Calculated properties

## GaNiPt2 (#123), +6.75% shear deformation between [001] and [100]
HSE06 results
tangential stress: 6.330 GPa